Computed values

Compound  Space group  Case  Theory  Quadrupole coupling constant CQ(²⁷Al) [MHz]  ∫(ρ↑ − ρ↓) dV over the atom's Voronoi cell [electrons]
theta-Al2O3  C2/m  vacancy of Al next to a vacancy of O, charge +1, spin 1, on the Al site with 4 O at a mean 1.77 Å and the O site with 3 Al at a mean 1.83 Å, about C1 symmetry, nucleus: Al with 6 O at 1.85 to 1.99 Å, 1.89 Å from the atom with the most spin, mean of 2 alike  DD-PBE0 on HSE06 geometries  3.47  -0.005
2H-AlN  -  O_N–V_N complex, charge -1, spin 1/2, about Cs symmetry, nucleus: Al with 3 N at 1.92 to 1.93 Å and 1 Al at 2.61 Å, 2.61 Å from the atom with the most spin  r2SCAN on HSE06 geometries  -7.18  0.030